Simulation summary

| crystal | symmetry | system | theory | remark | defect formation energy [eV] |
|---|---|---|---|---|---|
| Mn2GeI6 | - | neutral V(Mn) defect in a sheet, 36-atom simulation cell, with respect to the elemental phases | MACE-MPA-0 (machine-learned potential) | not the ground state | 1.15 |
| Mg2Cd2Se3Te | R3m | neutral Cu(i) defect, 32-atom simulation cell, with respect to the elemental phases | r2SCAN+D3(BJ)-ATM | doubtful: it includes the strain energy of another functional's geometry | 2.08 |
| KNa2PO3S | Cm | neutral V(O) defect (site 2 of 2), 32-atom simulation cell, with respect to the elemental phases | MACE-MPA-0 (machine-learned potential) | - | 4.83 |
| TaWSi | Pnma | neutral Si vacancy, 24-atom cell, from the pure elements | MACE-MPA-0 (machine-learned potential) | - | 2.95 |